Pt4Au3 (R-3m) by DFT (PBEsol) → density of states within about 0.4 eV of the Fermi level 0.971 states/eV per atom
GaSn2Sb (I-42d), Pb substituting for Ga, 1 in 8 by r2SCAN+rVV10 → density of states within about 0.4 eV of the Fermi level 0.198 states/eV per atom
Ga<sub>2</sub>AgPtSr (Cmme, orthorhombic), Li atom occupying an Ag lattice site, 1 in 6 by HSE06 hybrid DFT (remark: doubtful: it includes the strain energy of another functional's geometry) → substitution energy 0.0 eV
Zn<sub>8</sub>LaMg<sub>4</sub> (C2/m, monoclinic), neutral antisite Zn on the Mg sublattice (site 1 of 2), 26-atom cell by vdW-DF → density of states within about 0.4 eV of the Fermi level 0.301 states/eV per atom
BiIn<sub>3</sub>Au<sub>12</sub> (Amm2, orthorhombic), neutral Au-site vacancy (site 3 of 7), 32-atom cell by r2SCAN meta-GGA → density of states within about 0.4 eV of the Fermi level 0.276 states/eV per atom
Nb4GeSe8 (C2/m), sheet, 1 layer by r2SCAN+rVV10 → cleavage energy 0.4 J/m2
Ga<sub>2</sub>PBi (110) (I-42d, tetragonal), 8.3 Å film by HISS → calculated band gap 1.5 eV
TaAu<sub>3</sub>S<sub>4</sub> (P-43m, cubic) by HSE06 hybrid DFT → calculated band gap 1.4 eV